DFT results

## MoGeSi (I4mm), Bi substituting for Si, 1 in 9
PBEsol results
N(E) within ~0.4 eV of EF: 0.220 states/eV per atom

## 15R-silicon carbide (No. 160), B atom occupying a C lattice site (B(C)) (site 4 of 5), on 1 of 20 sublattice sites
LDA results
lattice parameter along the a axis: 3.064 Å
c-axis length: 37.77 Å
⟨d⟩ from the doped site to its 4 NNs: 1.933 Å
change in average atomic volume: 1.074 %

## cubic TaNaKAsO₆ (No. 216)
MACE-MPA-0 (machine-learned potential) results
formation energy from the elements: -2.1 eV/atom

## triclinic arsenic(III) sulfide (No. 2), 2D sheet, 1 layer thick
PBE+D3(BJ) results
conduction band minimum below the vacuum level: 3.4 eV

## orthorhombic AlTi₂Si₃(010) slab (No. 38), d_slab = 5.4 Å
PBE results
remark: doubtful: it includes the strain energy of another functional's geometry
surface energy γ: 2.2 J/m^2

## quartz (silicon dioxide) (No. 152)
rSCAN results
calculated widest band gap in the vicinity of the Fermi level: 6.277 eV
calculated HOMO-LUMO gap: 6.277 eV
measured: band gap 9.0 eV (quartz, approximate)

## rhombohedral BiNi₂Y₂Sb(112̄0) slab (No. 160), d_slab = 4.5 Å
LDA results
remark: doubtful: it includes the strain energy of another functional's geometry
surface energy γ: 1.5 J/m^2

## Sb4SeTe5 (C2/m), (010) surface, 4.2 Å film
MS2 results
remark: doubtful: it includes the strain energy of another functional's geometry
surface energy γ: 0.2 J/m^2

## Bi3Sb3Se4Te5 (P1), Cl substituting for Se (site 3 of 4), 1 in 8
PBE+D3(BJ) results
lattice parameter along the a axis: 4.257 Å
unit cell dimension b: 10.13 Å
c-axis length: 11.20 Å
⟨d⟩ from the doped site to its 6 NNs: 3.178 Å
change in average atomic volume: 0.827 %

## Ru2PtNi (P4mm), (110) surface, 9.5 Å film
WC results
N(E) within ~0.2 eV of EF: 1.290 states/eV per atom

## GaTeCl (Pnnm)
r2SCAN+D3(BJ) results
mh* (harmonic average over directions): 0.368 m0

## monoclinic ordered Ge₂.₅Si₀.₅N₄ (No. 6), neutral N monovacancy (V(N)) (site 7 of 8), 28-atom cell, μi = μi(pure element)
r2SCAN results
remark: doubtful: it includes the strain energy of another functional's geometry
formation enthalpy: 3.0 eV